DFT results

- MgZnSc4O8 (No. 216): MACE-MPA-0 (machine-learned potential) cell volume per atom 12.2 A^3/atom
- InGaSnO5 (No. 10), (001) in-plane biaxial strain of -1.5%: DFT (PBE) cell volume per atom 13.2 A^3/atom
- TiNb2N3 (No. 15): PET-MAD-S 1.6 (machine-learned potential) cell volume per atom 10.4 A^3/atom
- HfNbTi2O8 (No. 35): MACE-MPA-0 (machine-learned potential) cell volume per atom 11.7 A^3/atom